DFT results

Compound & Symmetry & System & Theory & Remark & Result \\
\hline
amorphous oxide of Ga and Zn in the atomic ratio 1:1 & - & Ga atom (bonded to 4 O; 2.82 Å from the defect) at an O vacancy holding one H (charge +1; as H on metal; the missing O was bonded to 3 Ga; nearest metals Ga at 1.9 Å, Ga at 2.4 Å, Ga at 2.8 Å, Zn at 2.9 Å and Zn at 3.4 Å) & DFT (r2SCAN) & not checked against measurements; a learned potential made the glass; without the cell's charged background, about 0.2 eV higher per unit of positive charge; with the core hole its sign may differ & initial-state Ga 1s binding-energy shift (relative to its element's mean in the defect-free film) 0.12 eV; initial-state Ga 1s binding-energy shift (relative to the same atom without the defect) -0.07 eV \\
HZO & Pc, #7 & hafnium-site lanthanum next to a vacancy on the oxygen sublattice (La$_{\mathrm{Hf}}$–V$_{\mathrm{O}}$), polar orthorhombic phase, Hf and Zr in alternate (001) planes, charge +2, spin 1/2, on the O site with 2 Hf and 1 Zr at a mean 2.11 Å, about C1 symmetry, nucleus: La with 8 O at 2.28 to 3.24 Å, part of the defect, 4.7 Å from the atom with the most spin & r2SCAN on HSE06 geometries & the defect's images may have set the spin's place; the isotropic part lacks core polarization & isotropic ¹³⁹La hyperfine coupling a 42.7 MHz; axial ¹³⁹La hyperfine coupling b (A∥ = a + 2b) 20.6 MHz \\
TiN & Fm-3m & (243) surface, unreconstructed, vicinal to N-ended (111), lowest-energy edge termination in PBEsol at midway chemical potentials, whose least coordinated atom is N with 3 neighbours, with 1 fewer N atom per period than the crystal and its terraces would have & LDA on rescaled PBEsol geometries & not checked against measurements & surface energy (chemical potentials midway between the pure elements' limits) 3.45 J/m2 \\
a shorted capacitor of tetragonal (P4mm) PbTiO3 (001) on SrO-ended SrRuO3(001) and under Ag(001) & - & 17 cation planes thick, ending in TiO2, cubic perovskite SrRuO3 and fcc Ag strained to fit the film, abrupt single-domain model, polarized away from the top interface & r2SCAN+rVV10 & the same calculation in HSE06 missed its lab check; the top electrode is strained by up to 5.0%; sensitive to the k-mesh; carriers spilled into the film in r2SCAN+rVV10, so barriers and fields reflect a pinned band edge, not the interface & electron barrier (interface that the polarization points away from) 0.89 eV; electron barrier (interface that the polarization points toward) -0.38 eV; hole barrier (interface that the polarization points away from) 1.09 eV; hole barrier (interface that the polarization points toward) 2.36 eV \\